{"compound": "amorphous InGaZnO4 generated with a cooling rate of 3 K/ps", "system": "Ga atom (neighbours O at 1.81, 1.83 and 1.89 Å; H at 1.67 Å; nearest metal Zn at 3.01 Å; 1.67 Å from the defect) at an O vacancy holding two H (charge +2; as one H on metal and a hydroxyl; the missing O was bonded to 2 In and 1 Ga; nearest metals Ga at 1.9 Å, In at 2.0 Å, In at 2.3 Å, Ga at 3.3 Å and Zn at 3.6 Å)", "method": "LAK on r2SCAN geometries", "remark": "such values missed their lab check; a learned potential made the glass", "quadrupole coupling C_Q of ⁷¹Ga [MHz]": -14.1, "field-gradient asymmetry η": 0.69}